First-principles data

* gallium phosphide (GaP), nitrogen–tellurium defect pair (N_P–Te_P), charge +1, atom: N with 4 Ga at 2.01 to 2.07 Å, part of the defect: r²SCAN ground-state q_Bader(N) -1.35 e
* Pd (Fm-3m), F trapped at a vacancy, F next to 12 Pd, including the vacancy's formation, F taken from F2 gas: RPBE on rescaled r2SCAN geometries (remark: not checked against measurements; run without spin, though r2SCAN would give the crystal moments) heat of solution without zero-point correction 0.17 eV, solution energy E_sol with r²SCAN ZPE 0.16 eV
* V_O near the a-Al2O3/a-SiO2 interface, 6.1 Å into the amorphous SiO2 from interface 1, total charge 0, reaction: among the atoms of Si-Si + HF, a step that breaks F-H and forms Si-H and Si-F: r²SCAN (remark: one path at one site in one model; may include a change elsewhere in the stack; not checked against measurements) final-state energy relative to the isolated neutral site and gas-phase HF -4.43 eV
* amorphous oxide of Ga and Zn in the atomic ratio 1:1, O atom (bonded to 2 Ga and 2 Zn; to 2 Ga and 1 Zn without the defect; 3.15 Å from the defect) at an O vacancy holding two H (charge +2; as one H on metal and a hydroxyl; the missing O was bonded to 2 Ga and 1 Zn; nearest metals Ga at 1.9 Å, Ga at 1.9 Å, Ga at 3.5 Å, Zn at 3.8 Å and Ga at 3.8 Å): r²SCAN (remark: not checked against measurements; a learned potential made the glass; includes a lasting rearrangement of the glass; without the cell's charged background, about 0.2 eV higher per unit of positive charge; with the core hole its sign may differ) initial-state ΔBE(O 1s) vs. the O mean in the defect-free film 1.06 eV, ΔEB(O 1s, initial state) with respect to the same site in the defect-free cell 0.88 eV